First-principles data

Compound	Functional	Remark	Activation energy relative to the separately adsorbed reactants [eV]
reaction CHCCCHCCHO* + O* → CHCCCHCCO* + OH* on the Ir(100) surface	optB88-vdW//rev-vdW-DF2	the same calculation in rev-vdW-DF2 missed its lab check; close to its periodic image, so may depend on the cell's size	1.59
the reaction Mo(C6H6)2* + O* → Mo(C6H6)* + cyclo[CH(O)CHCHCHCHCH]* on Mo(321)	rev-vdW-DF2	this method missed its lab check; an adsorbate's ring lies on the surface, and has nearly left its metal; the barrier may be far too high, as the path may not begin at the reactant's lowest pose; only an estimate, as no saddle converged	2.51